Calculated properties

According to HSE06 on r2SCAN geometries, slip by 1/2[1-10] on (111) in Ge in Fd-3m (in the glide set) (remark: not checked against measurements; the cell has little or no gap) has an unstable stacking fault energy γ$_{usf}$ with relaxation only normal to the slip plane of 3784 mJ/m².